DFT results

formula	space group	case	theory	lowest zone-center optical phonon frequency (negative if imaginary) [1/cm]
NaRuFeP2 (sodium ruthenium iron phosphide)	#119	-	PET-OMat-S (machine-learned potential)	175.9
intermetallic TiFe3In2	#123	-	PET-OMat-S (machine-learned potential)	82.53
MoReIrGe (molybdenum rhenium iridium germanide)	#216	-	DFT-LDA	120.3
Cu2HgSiSeTe3	Cm	-	MACE-MPA-0 (machine-learned potential)	34.44
ordered In0.5Al0.5As	#156	ε_biax = -3% in the (11-20) plane, all other strains zero	PET-OMAD-S (machine-learned potential)	38.48
Cd4MnSe4Te	#82	-	DFT (PBEsol)	42.15
Pd8Ag	I4/mmm	-	EAM (force field)	104.9
Cr4N	Pm-3m	-	DFT (PBEsol)	39.82